SnRuSr2O6 [I4/m], 2.5 GPa by DFT-PBE -> magnetic moment per atom 0.2 μB per atom
Ni3Co3FeMn [P-4m2], (001) plane strained biaxially by -1% by DFT-PBE -> magnetic moment per atom 1.5 μB per atom
Mn3Mg2LiO8 [R3m], 10 GPa by DFT-PBEsol -> magnetic moment per atom 0.6 μB per atom
Li4MnB2O6 [Pnnm] by PBE+U -> magnetic moment per atom 0.4 μB per atom